Calculated properties

W substituting for Al at the (211) twin boundary in θ-CuAl2, 1 solute atom per 0.74 nm² by RPBE (remark: not checked against measurements) → lowest segregation energy, referenced to a substitutional site in bulk CuAl2 (negative values favour segregation) -0.76 eV